Within DD-PBE0 on HSE06 geometries, a vacancy of N in wurtzite GaN (P63mc) (charge 0, spin 1/2, about Cs symmetry) is found to have a net spin on all the Ga atoms of 0.65 electrons and a net spin on all the N atoms of 0.35 electrons.
Within r2SCAN on HSE06 geometries, Tc on Ga's site in InGaZnO4 (P2/m) (Ga and Zn ordered in rows, charge +2, spin 1, about Cs symmetry) is found to have a net spin on all the Ga atoms of 0.01 electrons, a net spin on all the In atoms of 0.01 electrons, a net spin on all the O atoms of 0.52 electrons, a net spin on all the Tc atoms of 1.44 electrons and a net spin on all the Zn atoms of 0.01 electrons.
Mg on Ga's site in beta-Ga2O3 (C2/m) (charge +1, spin 1, on the Ga site with 6 O at a mean 2.00 Å, about C1 symmetry) was studied in DD-PBE0 on HSE06 geometries, where its net spin on all the Ga atoms equals -0.04 electrons, its net spin on all the Mg atoms equals -0.01 electrons and its net spin on all the O atoms equals 2.05 electrons.